Calculated properties

With r2SCAN+rVV10, we obtain for the band of the Si-O stretch of OH bonded to Si (mixed with the rock of CH3 bonded to C; motion of the slab's own bonds; the higher in wavenumber of 2 such; 2 modes per cell) at the reacting site after the step O-SiMe3* + ZnEt2 → O-ZnEt* + SiMe3Et (earlier: SiMe3(NMe2) binds at O-H and loses NMe2 as HNMe2) on α-cristobalite SiO2(101) with 4.9 single silanols per nm² (1.6 nm² cell) (remark: such values missed their lab check in r2SCAN+rVV10; the product may have lower forms) a harmonic wavenumber (intensity-weighted mean) of 942 cm-1 and a harmonic wavenumber with D in place of H of 805 cm-1.